Al (space group #225), under biaxial strain of +2% in the (001) plane, other dimensions fixed; WC; density of states within about 0.2 eV of the Fermi level: 0.396 states/eV per atom; mean Fermi velocity: 15.02 10⁵ m/s
NbP (space group #62); r²SCAN; density of states within about 0.2 eV of the Fermi level: 0.357 states/eV per atom